Simulation summary

LAK predicts that Sn4ZnS5 in I4/mmm has a theoretical minimum direct energy gap of 0.937 eV.